compound & space group & system & functional & remark & result \\
\hline
gaseous SiOF & - & name: fluorooxosilicon & ωB97X-D3(BJ) & - & harmonic wavenumber of normal mode 1 of 3 in order of increasing frequency 306 1/cm; harmonic wavenumber of normal mode 2 of 3 in order of increasing frequency 851 1/cm; harmonic wavenumber of normal mode 3 of 3 in order of increasing frequency 1222 1/cm \\
gaseous [CuH]2 & - & - & PBE0-D3(BJ) & - & total dipole moment 5.64 D; highest occupied molecular orbital eigenvalue, ε_HOMO -6.16 eV; calculated E_gap (HOMO-LUMO) 3.23 eV; zero point energy 34.1 kJ/mol; molar entropy under standard conditions of pressure, 298 K 281 J/(mol K); harmonic vibrational frequency of the most intense IR band 1178 1/cm \\
gas-phase dissociative ionization e⁻ + Hf(SiH3)(OMe)3 → Hf(SiH3)(OMe)2 + OCH3⁺ (rearranged) + 2 e⁻ & - & - & PBE0-D3(BJ)//ωB97X-D3(BJ) & not checked against measurements & thermochemical reaction threshold ΔE(0 K) 12.61 eV \\
amorphous oxide of In and Zn in the atomic ratio 1:2 & - & O atom (neighbours In at 2.04 Å (which has 4 O), Zn at 2.05 Å (5 O), Zn at 2.06 Å (4 O), In at 2.20 Å (4 O); 2.32 Å from the defect) at an O vacancy holding one H (charge +1; as H on metal; the missing O was bonded to 4 In; nearest metals In at 1.9 Å, In at 2.2 Å, In at 2.5 Å, Zn at 2.9 Å and In at 2.9 Å) & HSE06 on r2SCAN geometries & such values missed their lab check; a learned potential made the glass & NQCC C_Q for ¹⁷O 4.24 MHz; electric-field-gradient (EFG) asymmetry η 0.27 \\
NO on α-quartz SiO2(0001) with 9.7 geminal silanols per nm² & - & coverage 0.70 × 10¹⁴ cm⁻², molecular state & r2SCAN+rVV10 & - & surface deformation energy 0.00 eV; adsorbate deformation energy 0.00 eV; interaction term of the adsorption energy, with adsorbate and surface in their deformed geometries -0.18 eV; non-local van der Waals contribution to the adsorption energy -0.09 eV; change in zero-point vibrational energy on adsorption 0.02 eV; ω_max of the adsorbate (harmonic) 1959 1/cm \\
clean NiAl(110) surface after uptake of 13.0 Cl atoms/nm² & - & removal of one surface atom as AlCl3(g), A = 0.92 nm² per surface cell & rev-vdW-DF2//r2SCAN+rVV10 & not checked against measurements; a rebuilt layer, which a real surface needn't reach; an upper bound; r2SCAN+rVV10's magnetism here may be an artefact & energy cost of removal at the easiest site found, with any ligands abstracted from the surface 1.16 eV \\
clean (0001) facet of Ru & - & reaction Ru(EtCp)(NC4H4) → Ru(EtCp)* + NC4H4* (Ru(EtCp)(NC4H4) = (ethylcyclopentadienyl)(pyrrolyl)ruthenium) at a full inhibitor layer of aniline (bound by aniline → C6H6N* + ½ H2; 1.9 per nm²), less one molecule per cell,, slab cell with a surface area of 1.57 nm² & r2SCAN+rVV10 & - & transition-state Bader charge of the reacting N atom -1.10 e \\
ceria (CeO2) & Fm-3m & C on Ce's site & DD-RSH-CAM & a charge may not be stable; the carriers may be the host's own; a further charge may be stable & lowest stable defect charge state -2 e \\
wz-GaN:Be,Si with 16.7% Be and 16.7% Si as percentages of all cation sites & - & fully relaxed, single Ga32Be8Si8N48 SQS & r2SCAN meta-GGA & not checked against measurements & static dielectric tensor component ε11 = ε22 at constant strain (3 ∥ c) 10.04; ε∥(0) for E ∥ c at fixed strain 10.93 \\
gas-phase ion-pair formation e⁻ + ZrCpH2 → ZrCpH⁺ + H⁻ + e⁻ & - & - & B2GP-PLYP-D3(BJ)//ωB97X-D3(BJ) & not checked against measurements & thermochemical reaction threshold ΔE(0 K) 8.38 eV \\
baddeleyite-type hafnia & - & vacancy–hydrogen complex (V(O)–H(i)), charge -2, at a 4-fold site of O, C1 symmetry, local vibrational mode: the 2nd highest of 3 & RPBE at r2SCAN's lattice & - & ν_harm 1207 1/cm \\
clean (0001) face of Al2O3 in the alpha phase & - & surface O atom (bonded to H and 3 Al; donating an H bond to O; 0.1 Å below the adsorbate-free surface's top heavy atom) beside reacted CF3COOH (split into C2F3O2 (on Al) and H (on O)), surface concentration Γ = 0.73 nm⁻² & HSE06 ΔSCF on r2SCAN+rVV10 geometries & its lab check passed, but had no case like this; other products may be lower & O 1s XPS binding energy referred to the vacuum level of the surface before adsorption and calibrated to a single measured peak 537.50 eV; O 1s CLS relative to the substrate component 2.27 eV \\
3C-silicon carbide & No. 216 & titanium-for-carbon substitution, at the chemical-potential limit giving the lowest formation energy, Δμ(Ti) = -1.56 eV, Δμ(C) = -0.54 eV (elemental references) & r2SCAN with HSE06 band edges & an unsure finite-size correction; not checked against measurements & formation energy at the VBM for charge state +3 4.42 eV \\
an isolated pair of neutral Tc and Pb atoms & - & lowest electronic state found, spin-unrestricted & scalar-relativistic r2SCAN & spin-contaminated, so the true ground state's may differ & excess of α over β electrons at an interatomic distance of 2 Å 3; excess of α over β electrons at an interatomic distance of 2.2 Å 3; excess of α over β electrons at an interatomic distance of 2.4 Å 3 \\
amorphous oxide of In and Ga in the atomic ratio 2:1 & - & O atom (bonded to 2 In and 1 Ga; 2.84 Å from the defect) at an O vacancy (charge +2; the missing O was bonded to 3 In and 1 Ga; nearest metals Ga at 2.1 Å, In at 2.4 Å, In at 2.6 Å, Ga at 3.2 Å and In at 3.3 Å) & LAK on r2SCAN geometries & such values missed their lab check; a learned potential made the glass & NQCC C_Q for ¹⁷O 4.63 MHz \\
clean (111) facet of Cu & - & RuO4 adsorbed on a full inhibitor layer of butanethiol (bound by BuSH → C4H9S* + ½ H2; 6.1 per nm²), slab cell with a surface area of 1.48 nm² & transition-state theory on r2SCAN+rVV10 & not checked against measurements; the adsorbed precursor is ionized, so this holds only at about one per cell; with estimated vibrations & Arrhenius activation energy of molecular desorption at 250 °C 0.79 eV; log10 of the desorption prefactor of the molecularly adsorbed species in s⁻¹ at 250 °C 15.4; log10(k_des/s⁻¹) for molecular desorption at 150 °C 6.0; log10(k_des/s⁻¹) for molecular desorption at 250 °C 7.8; log10(k_des/s⁻¹) for molecular desorption at 350 °C 9.0 \\
beta-silicon nitride & - & selenium-for-nitrogen substitution, charge-state-specific ground-state geometry & r2SCAN meta-GGA & not checked against measurements & relaxation volume (charge state +1, electron reservoir at the VBM) 11.7 Å3; charge-state +1 relaxation volume, Fermi level pinned to the conduction band edge 14.0 Å3; rate of change of the formation energy with equibiaxial tensile strain in (001), charge +1, Fermi level at the top of the valence band -275 meV/%; dE_f/dε for uniaxial stress ∥ [100] (ε > 0 in tension, q = +1, EF = E_VBM, min. over orientations) -199 meV/%; max. dE_f/dε over orientations (uniaxial stress ∥ [100], tensile ε > 0, q = +1, EF = E_VBM) 11 meV/% \\
solid Hf(C12H26N2O2)(OiPr)2 (C12H26N2O2 has SMILES CN(CCN(C)CC(C)(C)[O-])CC(C)(C)[O-]) & - & molecular crystal, space group P-1, 2 formula units per primitive cell, hypothetical packing copied from the Ti analogue & r2SCAN+rVV10//rev-vdW-DF2 & the same calculation in rev-vdW-DF2 missed its lab check on differences between like compounds & electronic energy change on sublimation (no vibrational terms) 130.0 kJ/mol; enthalpy of sublimation at 298 K, estimated as the static sublimation energy minus 2RT 125.0 kJ/mol \\
amorphous InGaZnO4 cooled from the melt at 3 K/ps & - & nearest metal to an H on metal at an O vacancy holding one H (charge -1; with two electrons trapped on metals) & LAK ΔSCF on r2SCAN geometries & not checked against measurements; a learned potential made the glass; without the cell's charged background, about 0.2 eV higher per unit of positive charge; most sites may ionize in a larger cell; most sites are probably less stable than at charge +1 & In 3d ⟨ΔEb⟩ over 5 In sites (zero at the mean In binding energy of the film without defects) -0.17 eV; minimum In 3d core-level binding-energy shift over 5 In sites (relative to the In mean in the defect-free film) -0.57 eV; maximum ΔEB(In 3d) over 5 In-occupied sites, referenced to the mean for In in the defect-free film 0.23 eV \\
fluorinated (10-10) facet of wurtzite-phase ZnO carrying 11.9 F per square nanometre & - & ligand transfer F* + SiBr4 → Br* + SiFBr3, which hands Br to a top Zn atom (originally bonded to 4 F and 1 O), A = 1.34 nm² per surface cell & r2SCAN+rVV10 & this method missed its lab check on barriers; the surface is metastable, as it has a lower form & forward activation barrier starting from the adsorbed reactant 0.38 eV; relative energy of the transition state, with the separated reactants as zero -0.22 eV; Ea,rev (from the adsorbed products) 1.59 eV; Ea,overall (largest rise from any state to a later one, incl. desorption) 0.56 eV \\
Rh(211): RhO(acac)* -> RhO* + acac* & - & acac: acetylacetonate & optB88-vdW//rev-vdW-DF2 & this method puts whole depositions too far uphill & reaction energy with each species adsorbed separately -0.16 eV \\
gaseous TeO2(OH)2 & - & name: dihydroxodioxotellurium & ωB97M-V without VV10//ωB97X-D3(BJ) & not checked against measurements & electronic contribution to the mean static polarizability 7.78 Å3 \\
S on the Si site at the (113) twin boundary in C54 TiSi2 & - & one impurity atom per 0.72 nm², a being the shortest cell edge and c the longest & r2SCAN meta-GGA & not checked against measurements; the fracture surfaces are metastable & Δ(2γ_int) per solute atom in the Rice-Wang model, solute at its most stable site on either fracture surface (negative = embrittling) -1.46 eV; solute-induced change in work of separation, with the solute at its most stable site on either fracture surface -0.33 J m⁻²; energy to transfer the solute from a substitutional site in bulk TiSi2 to its most stable site on either fracture surface -1.77 eV \\
Sc-substituted wurtzite AlN (41.7% cation-site substitution) & - & (0001) film, in-plane biaxial strain -1%, a single quasi-random Al28Sc20N48 configuration & r2SCAN+rVV10 & - & cell volume per cation 23.47 Å3; c/a axial ratio 1.543; ū (cell-averaged internal parameter) 0.3935; σin-plane, mean (+ tensile, − compressive) -2.4 GPa \\
gas-phase reaction SiCpH3 → SiH3 + Cp & - & - & CCSD(T)//PBE0-D3(BJ) & not checked against measurements & enthalpy of bond dissociation at 298 K 297.5 kJ/mol \\
amorphous oxide of In and Ga in the atomic ratio 3:1 & - & O atom (bonded to 3 In; 2.95 Å from the defect) at interstitial H (charge +1; as a hydroxyl; nearest metals Ga at 2.5 Å, In at 2.7 Å, Ga at 2.9 Å, Ga at 3.2 Å and In at 3.2 Å) & HSE06 on r2SCAN geometries & such values missed their lab check; a learned potential made the glass & NQCC C_Q for ¹⁷O 4.06 MHz \\
amorphous InGaZnO_x (In/Ga/Zn molar ratio 5/1/3) & - & O atom (neighbours Ga at 1.83 Å (which has 3 O), Zn at 1.95 Å (4 O), In at 2.16 Å (6 O); 2.6 Å from the defect) at an O vacancy (charge +1; the missing O was bonded to 1 In, 1 Ga and 1 Zn; nearest metals Ga at 1.6 Å, Zn at 1.7 Å, In at 2.3 Å, Zn at 3.4 Å and In at 3.5 Å) & LAK on r2SCAN geometries & a learned potential made the glass; it may ionize in a larger cell; this form is never the stable one in HSE06 & s-channel spin population in the atom's projector augmented-wave sphere 0.006 electrons; α minus β p-electron population in the atom's PAW sphere 0.058 electrons \\
Si27C18O45H54 model of porous organosilicate glass (SiCOH) with two methyls for every three silicon atoms & - & reaction Si-O + H2 → Si-H + H-O of one molecule with one Si-O bond, site selected as typical, Si–O distance 1.63 Å, first shell of 3 O and 1 C for the attacked Si and 2 Si for the leaving O, Si–O–Si = 133° & r2SCAN+rVV10 & not checked against measurements; the glass is a bond-switching model & insertion energy of the intact molecule from the gas phase to a site beside the bond in the empty glass -0.07 eV \\
sinoite (disilicon dinitride oxide) & - & zinc-for-silicon substitution & DD-RSH-CAM & - & spectral width of the emission at T = 300 K (e⁻ capture, initial q = -1) 0.83 eV \\
amorphous InGaZnO_x (In/Ga/Zn molar ratio 1/3/2) & - & Ga atom (neighbours O at 1.78, 1.82, 1.86 and 1.88 Å; nearest metal Ga at 3.07 Å; 2.3 Å from the defect) at interstitial H (charge +1; as a hydroxyl; nearest metals Ga at 2.3 Å, Zn at 2.4 Å, Zn at 2.7 Å, Zn at 2.7 Å and Ga at 3.2 Å) & LAK ΔSCF on r2SCAN geometries & not checked against measurements; a learned potential made the glass; without the cell's charged background, about 0.2 eV higher per unit of positive charge & XPS chemical shift ΔEb of the Ga 2p level relative to its mean in the defect-free film 0.34 eV \\
gas-phase dissociative ionization e⁻ + Te(NH2)(NEtMe) → Te(NH2) + NEtMe⁺ (rearranged) + 2 e⁻ & - & - & ωB97M-V//ωB97X-D3(BJ) & not checked against measurements & thermochemical reaction threshold ΔE(0 K) 6.98 eV \\
reaction CHF2CN⁺(g) → CHF2(g) + CN⁺(g) & - & parent molecule: difluoroacetonitrile & ωB97M-V//ωB97X-D3(BJ) & not checked against measurements & dissociation energy (T = 0 K) 5.91 eV \\